compound	space group	system	method	remark	result
N2H4* → 2 NH2* on acac-precovered Ir(211) (1.6 acac/nm²)	-	1.82 nm² cell, acac: acetylacetonate	harmonic transition-state theory on optB88-vdW//rev-vdW-DF2	the same calculation in rev-vdW-DF2 missed its lab check on clean surfaces' barriers; the layer rearranges into a higher form than its reference, and a lower one may exist; the layer has a lower arrangement that the search missed; the search may have missed a lower arrangement of the layer	log10(k_f/s⁻¹) at 200 °C 11.2; log10(k_f/s⁻¹) at 300 °C 11.6; log10(k_f/s⁻¹) at 400 °C 11.9
alpha-cristobalite SiO2 (101) surface carrying 4.9 × 10¹⁴ single silanols/cm²	-	band of the Si-O stretch of OH bonded to Hf and Si (one mode per cell) at the reacting site after the step Hf-O-H* + AlMe3 → Hf-O-AlMe2* + CH4 (earlier: HfCl4 binds at O-H and loses Cl as HCl, then H2O replaces the grafted group's Cl with OH, releasing HCl (three times)), 1.6 nm² per periodic cell	rev-vdW-DF2	such values missed their lab check in r2SCAN+rVV10; the product may have lower forms	harm. freq. 782 cm^-1
gas-phase oxygen transfer Ru(cymene) + N2O → RuO(cymene) + N2	-	cymene: p-cymene	PW6B95-D3(BJ)//ωB97X-D3(BJ) (ωB97X-V for some structures)	the same calculation in ωB97M-V missed its lab check on transition metals' reaction enthalpies	ΔH of reaction at 298 K -327.6 kJ mol⁻¹
ordered Hf0.5Zr0.5O2	No. 7	point defect Mg_Hf, orthorhombic (polar), alternately stacked (001) planes of Hf and Zr, defect charge -2, C1 point symmetry	r²SCAN	-	mean Mg–O distance (defect Mg to 3 O neighbours) 2.102 angstrom; net integrated spin magnetization 0 Bohr magnetons